Simulation summary

compound	case	theory	result
exchange reaction RhCl3(g) + BBr3(g) → RhBrCl2(g) + BBr2Cl(g)	-	ωB97X-D3(BJ)	internuclear distance of the reacting B–Br bond in the second reactant 1.89 Å; B-Br Mayer BO (reacting bond, reactant 2) 1.38; Hirshfeld charge on B in the second reactant 0.09 e
intermediate formed when BBr3 undergoes gas-phase ligand exchange with BCl3 to yield BBr2Cl and BBrCl2	singlet spin state, old bonds retained alongside the new	ωB97X-D3(BJ)	length of the B–Br bond that is cleaved in the reaction 2.11 Å; boron-bromine bond order from Mayer analysis for the bond that the reaction breaks 0.82; length of the B–Cl bond that is cleaved in the reaction 1.97 Å; boron-chlorine bond order from Mayer analysis for the bond that the reaction breaks 0.78; r_B–Cl (bond formed during the reaction) 1.95 Å; Mayer bond order of the B–Cl bond formed in the reaction 0.81